Simulation summary

free-standing fluorite (Fm-3m) CeO$_{2}$(100) slab with 7 cation layers, no adsorbates
functional: LDA on r²SCAN+rVV10 geometries
remark: not checked against measurements
surface formation energy (mean of both faces): 1.92 J m-2
energy relative to the bulk cubic (fluorite, Fm-3m) phase: 503.0 meV per cation
magnitude of the vacuum-level step across the film: 0.00 eV